DFT results

DFT (r2SCAN) predicts that AlIn₅P₂As₃Sb (Pm, No. 6) has a mean In–neighbor distance (4 nearest neighbors) of 2.648 Å and a mean Al–neighbor distance (4 nearest neighbors) of 2.470 Å.
hybrid DFT (HSE06) gives ScIn₃Ga₂Al₄N₁₀ (C2, No. 5) a mean In–neighbor distance (4 nearest neighbors) of 2.130 Å and a mean Sc–neighbor distance (4 nearest neighbors) of 2.074 Å.
DFT (r2SCAN) gives In3GaS6 (P1) a mean In–neighbor distance (4 nearest neighbors) of 2.483 Å.
HSE06+D3 predicts that Al₃In₂GaSe₆ (Cm, No. 8) has a mean In–neighbor distance (4 nearest neighbors) of 2.657 Å and a mean Al–neighbor distance (4 nearest neighbors) of 2.474 Å.